According to HSE06, ordered Ga0.5In0.5Bi [R3m, No. 160] has an E_f of -0.04 eV per atom.
According to MACE-MPA-0 (machine-learned potential), ordered KSe0.75S0.25 [P3m1, No. 156] has an E_f of -0.92 eV per atom.
At the PBEsol level, InGa [P4/mmm] shows a B_0 of 51 GPa.
According to evGW0@r2SCAN, Sn2O3 [C2/m, No. 12] (biaxially strained by -2% in the (001) plane) has a calculated smallest direct gap of 3.007 eV.
At the r2SCAN level, MgZn2Se2Te [Cmc21, No. 36] (remark: without LO-TO splitting) shows a highest optical phonon frequency at Γ of 293 cm⁻¹.
According to MS2, Rb2PtH4 [I4/mmm] (on the lattice of K2PtH4) has a calculated smallest direct gap of 2.998 eV.
At the PBEsol level, NaKInGaF6 [F-43m, No. 216] shows a θ_D from the mean sound velocity of 259.0 K.
At the PET-MAD-S 1.6 (machine-learned potential) level, W2Mo2Si7Ge [I4mm] (remark: without LO-TO splitting) shows a highest optical phonon frequency at Γ of 432 cm⁻¹.
According to PBEsol, MgBaSi [P4/nmm, No. 129] has an E_f of 0.17 eV per atom.
At the r2SCAN level, Ba2YTaO6 [C2/m, No. 12] (remark: doubtful) shows an electron effective mass m* of 0.66 m_e.
According to PBEsol+DMFT, Cu5NiCo2 [I4/mmm, No. 139] has a calculated band-gap energy of 0.00 eV.
At the r2SCAN level, La2InGa3Al4 [Amm2, No. 38] shows a unit cell dimension a of 6.189 Å, a unit-cell edge length b of 6.160 Å, a lattice constant c of 11.18 Å, a density ρ of 5.532 g/cm^3, an average nearest-neighbour interatomic distance of 2.740 Å and a smallest first-neighbour distance of indium of 2.678 Å.